Computed values

| crystal | space group | case | theory | formation enthalpy [eV] |
|---|---|---|---|---|
| ordered Mg0.5Zn0.5O | Pmn21, orthorhombic | neutral magnesium vacancy defect, 32-atom supercell, elemental reference states | PBE | 8.1 |
| PdAu2 | I4/mmm, tetragonal | neutral gold vacancy defect, 27-atom supercell, Au-rich conditions | PBE | 1.0 |
| ordered Zr0.5Ti0.5Si2 | F222, orthorhombic | neutral titanium-on-zirconium antisite, 36-atom supercell, elemental reference states | PBEsol | -0.1 |
| C15b ZrCu5 | - | neutral boron interstitial, 24-atom supercell, Zr-rich conditions | PET-MAD-S 1.6 (machine-learned potential) | 1.1 |